Formula & System & Theory & Remark & Result \\
\hline
fluorinated α-Al2O3(0001), with 10.2 F per nm² & top Al atom (originally bonded to 3 F and 3 O), in a rebuilt form of the surface, 1.37 nm² cell & r²SCAN+rVV10 & the starting site has a lower form; the surface has many rebuilt forms, and lower ones may exist & Al Bader charge 2.62 e; shortest Al–surface bond length 1.88 Å \\
5-coordinate surface site on α-AlF3(01-12) & top Al atom (originally bonded to 5 F) carrying 1 CH3 (the surface has 1 F fewer), 1.92 nm² cell & r²SCAN+rVV10 & a state may be metastable & Al Bader charge 2.59 e; total ligand charge by Bader partitioning -0.75 e; Δz(Al), outward positive 0.40 Å; shortest Al–surface bond length 1.81 Å; number of surface bonds retained by the Al atom 5 \\